DFT results

BaNiZnCl6 (space group P312, no. 149); PBEsol (remark: doubtful); hole mass (harmonic mean over directions) 2.767 m_e
Li2CuAsS4 (space group I-42m, no. 121); SCAN+rVV10; hole mass (harmonic mean over directions) 1.036 m_e
InWN3 (space group P21/m, no. 11); PBEsol; hole mass (harmonic mean over directions) 1.860 m_e; shear modulus (Hill average) 38.29 GPa; Young's modulus (Hill average) 101.0 GPa; Poisson's ratio (Hill average) 0.319; longitudinal speed of sound in a polycrystal 4.405 km/s
RbHI2 (space group I4/mcm, no. 140); r²SCAN (remark: doubtful); hole mass (harmonic mean over directions) 0.885 m_e
ordered Mg0.75Zn0.25Se0.5Te0.5 (space group R3m, no. 160); PBEsol; hole mass (harmonic mean over directions) 0.350 m_e; shear modulus (Hill average) 16.00 GPa; Young's modulus (Hill average) 42.87 GPa; elastic constant C11 70.95 GPa; elastic constant C12 33.58 GPa
MgZn4HgSe4Te2 (space group Cm, no. 8); PBEsol; hole mass (harmonic mean over directions) 0.194 m_e; shear modulus (Hill average) 21.04 GPa; Young's modulus (Hill average) 55.83 GPa; highest zone-centre vibration of the computed cell 254.6 cm⁻¹; energy of mixing from MgZn5Se4Te2 and MgHg5Se4Te2 in the P31m structure 4.819 meV/atom; Poisson's ratio (Hill average) 0.327
CsRbZn2Sb2 (space group P-3m1); r²SCAN; hole mass (harmonic mean over directions) 0.116 m_e
Cs2HOCl (space group P21/m, no. 11); r²SCAN (remark: doubtful); hole mass (harmonic mean over directions) 4.302 m_e